Calculated properties

SrMg2N2 [P-3m1]
functional: HSE06
theoretical energy gap: 2.9 eV

tetragonal Ti$_3$CoZn$_2$ [P4/mmm, tetragonal]
functional: r2SCAN
interband part of Im ε(ω) at a photon energy of 0.5 eV: 27
interband part of Im ε(ω) at a photon energy of 0.75 eV: 30
interband part of Im ε(ω) at a photon energy of 1 eV: 33
interband part of Im ε(ω) at a photon energy of 1.25 eV: 29
interband part of Im ε(ω) at a photon energy of 1.5 eV: 23
interband part of Im ε(ω) at a photon energy of 2 eV: 20

tetragonal Mg$_2$CrF$_6$ [P4$_2$/mnm, tetragonal]
functional: r2SCAN+U
chromium site moment: 3.17 μB

C10H15NO2 [P-1]
functional: r2SCAN+rVV10
formation energy: -0.1 eV per atom

Na2AgP4O12 [C2/c]
functional: r2SCAN
magnetic moment per atom: 0.1 Bohr magnetons per atom

rhombohedral Sr$_2$SI$_2$ [R$\bar{3}$m, rhombohedral]
functional: HSE06
theoretical energy gap: 3.9 eV

Ta3V8W [P3m1]
functional: r2SCAN
ratio of absorption cross-section to particle volume for a small sphere suspended in water at wavelengths of 400 to 700 nm: 9.1 μm²/μm³
ratio of absorption cross-section to particle volume for a small sphere suspended in water at wavelengths of 700 to 1350 nm: 2.9 μm²/μm³

orthorhombic AgMgIn$_2$Te$_4$ [Fmm2, orthorhombic]
functional: r2SCAN+rVV10
average Ag Bader charge: 0.17 e
average Mg Bader charge: 1.60 e
average In Bader charge: 0.73 e
average Te Bader charge: -0.81 e

monoclinic AgHI [C2/m, monoclinic]
functional: r2SCAN with spin–orbit coupling
r²SCAN energy gap with spin-orbit interaction: 2.33 eV

CsY(SO4)2 [P-3]
functional: r2SCAN
average Cs Bader charge: 0.93 e
average Y Bader charge: 2.39 e
average S Bader charge: 4.12 e
average O Bader charge: -1.44 e

weberite-type Na$_2$NiGaF$_7$
functional: r2SCAN+U
m$_h$* (∥ a): 1.8 m_0
effective hole mass along the crystallographic c axis: 46 m_0

tetragonal La$_2$AgAu$_4$Al$_3$ [P$\bar{4}$m2, tetragonal]
functional: r2SCAN
R at λ = 450 nm: 48 %
R at λ = 550 nm: 57 %
R at λ = 633 nm: 60 %
R at λ = 650 nm: 60 %